{"compound": "CoO6Sr2Ti", "space_group": "#123", "system": "uniaxial strain ∥ [001]: +4.5%, transverse dimensions constant", "method": "DFT-PBEsol", "mean distance to the nearest neighbour [Å]": 2.066, "shortest distance from Sr to its first shell of neighbours [Å]": 2.687, "longest distance from Sr to its first shell of neighbours [Å]": 2.770}
{"compound": "AlSb", "space_group": "#141", "system": "using the TiAl cell parameters", "method": "DFT-PBE", "mean distance to the nearest neighbour [Å]": 2.727, "mean distance from the Sb site to its 12 nearest neighbours [Å]": 2.862}
{"compound": "MgZn", "space_group": "P63/mmc", "system": "+2% biaxial strain in the (0001) plane, other dimensions held", "method": "DFT-PBEsol", "mean distance to the nearest neighbour [Å]": 2.781, "shortest distance from Mg to its first shell of neighbours [Å]": 2.728, "longest distance from Mg to its first shell of neighbours [Å]": 3.295}
{"compound": "A15 IrTi3", "system": "uniaxial strain ∥ [111]: -2.4%, transverse dimensions constant", "method": "DFT-PBE", "mean distance to the nearest neighbour [Å]": 2.552, "shortest distance from Ti to its first shell of neighbours [Å]": 2.489, "longest distance from Ti to its first shell of neighbours [Å]": 3.078}
{"compound": "B8FeMn", "space_group": "#10", "system": "strained +1.5% in shear between [100] and [010]", "method": "DFT-PBE", "mean distance to the nearest neighbour [Å]": 1.768, "shortest distance from B to its first shell of neighbours [Å]": 1.706, "longest distance from B to its first shell of neighbours [Å]": 2.151}
{"compound": "SSeSn", "system": "sheet", "method": "DFT-PBEsol", "mean distance to the nearest neighbour [Å]": 2.626, "height between the outermost atoms [Å]": 3.063, "lattice constant a [Å]": 3.725, "mean distance from the Sn site to its 6 nearest neighbours [Å]": 2.641}
{"compound": "Ba2LiO4Sc", "space_group": "#123", "system": "(001)-plane biaxial strain: +1%, cell clamped out of plane", "method": "DFT-PBEsol", "mean distance to the nearest neighbour [Å]": 2.133, "shortest distance from O to its first shell of neighbours [Å]": 1.778, "longest distance from O to its first shell of neighbours [Å]": 2.075}
{"compound": "ordered Cd0.5Zn0.5Te", "space_group": "#156", "system": "uniaxial strain ∥ [11-20]: -3%, transverse dimensions constant", "method": "DFT-PBE", "mean distance to the nearest neighbour [Å]": 2.704, "shortest distance from Te to its first shell of neighbours [Å]": 2.662, "longest distance from Te to its first shell of neighbours [Å]": 2.833}
{"compound": "Re2S3Se", "space_group": "P3m1", "system": "on the lattice of W2S3Se", "method": "PBE+D3(BJ)", "mean distance to the nearest neighbour [Å]": 2.416, "mean distance from the Re site to its 6 nearest neighbours [Å]": 2.437}
{"compound": "ordered PbS0.5Te0.5", "space_group": "#25", "system": "(100)-plane biaxial strain: +3%, cell clamped out of plane", "method": "DFT-r2SCAN", "mean distance to the nearest neighbour [Å]": 2.980, "shortest distance from S to its first shell of neighbours [Å]": 2.823, "longest distance from S to its first shell of neighbours [Å]": 3.713}
{"compound": "HfSiO4", "space_group": "Ima2", "system": "+1% uniaxial strain along [100], other dimensions held", "method": "DFT-PBE", "mean distance to the nearest neighbour [Å]": 1.733, "shortest distance from Hf to its first shell of neighbours [Å]": 1.921, "longest distance from Hf to its first shell of neighbours [Å]": 1.959}
{"compound": "C2Cr2NbTi", "space_group": "#99", "system": "using the TiWCr2C2 cell parameters", "method": "DFT-PBEsol", "mean distance to the nearest neighbour [Å]": 1.989, "mean distance from the Nb site to its 5 nearest neighbours [Å]": 2.137}
{"compound": "AgAsF4", "space_group": "#65", "system": "using the AgSbF4 cell parameters", "method": "DFT-PBEsol", "mean distance to the nearest neighbour [Å]": 2.139, "mean distance from the As site to its 6 nearest neighbours [Å]": 2.130}
{"compound": "SSeZr", "system": "sheet", "method": "DFT-PBE", "mean distance to the nearest neighbour [Å]": 2.613, "height between the outermost atoms [Å]": 3.028, "lattice constant a [Å]": 3.735, "mean distance from the Zr site to its 6 nearest neighbours [Å]": 2.637}
{"compound": "LaYO3", "space_group": "P3m1", "system": "+3% uniaxial strain along [11-20], other dimensions held", "method": "DFT-PBEsol", "mean distance to the nearest neighbour [Å]": 2.317, "shortest distance from La to its first shell of neighbours [Å]": 2.351, "longest distance from La to its first shell of neighbours [Å]": 2.613}
{"compound": "ordered Y2Mg0.5Zn0.5S4", "space_group": "#216", "system": "uniaxial strain ∥ [111]: +1.5%, transverse dimensions constant", "method": "DFT-r2SCAN", "mean distance to the nearest neighbour [Å]": 2.537, "shortest distance from Mg to its first shell of neighbours [Å]": 2.488, "longest distance from Mg to its first shell of neighbours [Å]": 2.502}
{"compound": "Ag2Ni", "space_group": "#71", "system": "using the NiCu2 cell parameters", "method": "DFT-r2SCAN", "mean distance to the nearest neighbour [Å]": 2.460, "mean distance from the Ag site to its 12 nearest neighbours [Å]": 2.504}
{"compound": "ordered In0.5Ga0.5Bi", "space_group": "#160", "system": "using the InGaSb2 cell parameters", "method": "DFT-PBEsol", "mean distance to the nearest neighbour [Å]": 2.699, "mean distance from the Bi site to its 4 nearest neighbours [Å]": 2.741}
{"compound": "Br4Cr4OS3", "system": "sheet, biaxial strain ε_∥ = +2%", "method": "DFT-PBEsol", "mean distance to the nearest neighbour [Å]": 2.302, "height between the outermost atoms [Å]": 5.518, "shortest distance from O to its first shell of neighbours [Å]": 2.065, "longest distance from O to its first shell of neighbours [Å]": 2.200}
{"compound": "In2Te4Zn", "space_group": "#82", "system": "(001)-plane biaxial strain: +1.6%, cell clamped out of plane", "method": "DFT-PBE", "mean distance to the nearest neighbour [Å]": 2.759, "shortest distance from Te to its first shell of neighbours [Å]": 2.717, "longest distance from Te to its first shell of neighbours [Å]": 2.865}
{"compound": "CdFeMg6O8", "space_group": "#123", "system": "(001)-plane biaxial strain: +1%, cell clamped out of plane", "method": "DFT-PBE", "mean distance to the nearest neighbour [Å]": 2.123, "shortest distance from Cd to its first shell of neighbours [Å]": 2.212, "longest distance from Cd to its first shell of neighbours [Å]": 2.308}
{"compound": "ordered ZnS0.5Te0.5", "space_group": "#156", "system": "uniaxial strain ∥ [1-100]: -2.25%, transverse dimensions constant", "method": "DFT-PBEsol", "mean distance to the nearest neighbour [Å]": 2.395, "shortest distance from S to its first shell of neighbours [Å]": 2.291, "longest distance from S to its first shell of neighbours [Å]": 2.403}
{"compound": "FeMn2Pt3", "space_group": "#47", "system": "using the Mn2FeNi3 cell parameters", "method": "DFT-PBEsol", "mean distance to the nearest neighbour [Å]": 2.432, "mean distance from the Pt site to its 12 nearest neighbours [Å]": 2.463}
{"compound": "AlP", "space_group": "#216", "system": "using the AlAs cell parameters", "method": "DFT-r2SCAN", "mean distance to the nearest neighbour [Å]": 2.458, "mean distance from the P site to its 4 nearest neighbours [Å]": 2.458}
{"compound": "Ba2CaFeO4", "space_group": "#47", "system": "using the Sr2CaFeO4 cell parameters", "method": "DFT-PBEsol", "mean distance to the nearest neighbour [Å]": 2.126, "mean distance from the Ba site to its 8 nearest neighbours [Å]": 2.696}
{"compound": "Co3NiSi8", "space_group": "#166", "system": "(0001)-plane biaxial strain: +3%, cell clamped out of plane", "method": "DFT-PBE", "mean distance to the nearest neighbour [Å]": 2.336, "shortest distance from Si to its first shell of neighbours [Å]": 2.302, "longest distance from Si to its first shell of neighbours [Å]": 2.777}
{"compound": "AlAuFeMn", "space_group": "#216", "system": "using the MnFeNiAl cell parameters", "method": "DFT-PBEsol", "mean distance to the nearest neighbour [Å]": 2.451, "mean distance from the Au site to its 8 nearest neighbours [Å]": 2.451}
{"compound": "Ag5Ba", "space_group": "#191", "system": "using the BaPt5 cell parameters", "method": "DFT-r2SCAN", "mean distance to the nearest neighbour [Å]": 2.781, "mean distance from the Ag site to its first shell of neighbours [Å]": 2.726}
{"compound": "Co2FeP2W", "space_group": "#26", "system": "(001)-plane biaxial strain: -4.5%, cell clamped out of plane", "method": "DFT-PBE", "mean distance to the nearest neighbour [Å]": 2.171, "shortest distance from Co to its first shell of neighbours [Å]": 2.062, "longest distance from Co to its first shell of neighbours [Å]": 2.217}
{"compound": "O14P4TiV", "space_group": "#1", "system": "(001)-plane biaxial strain: +2%, cell clamped out of plane", "method": "DFT-PBE", "mean distance to the nearest neighbour [Å]": 1.580, "shortest distance from O to its first shell of neighbours [Å]": 1.519, "longest distance from O to its first shell of neighbours [Å]": 1.636}
{"compound": "BiLaO3", "space_group": "#161", "system": "uniaxial strain ∥ [0001]: +2%, transverse dimensions constant", "method": "DFT-PBEsol", "mean distance to the nearest neighbour [Å]": 2.290, "shortest distance from La to its first shell of neighbours [Å]": 2.373, "longest distance from La to its first shell of neighbours [Å]": 2.493}
{"compound": "4H-Au", "space_group": "#194", "method": "DFT-PBEsol", "remark": "doubtful", "mean distance to the nearest neighbour [Å]": 2.868, "mean distance from the Au site to its 12 nearest neighbours [Å]": 2.886}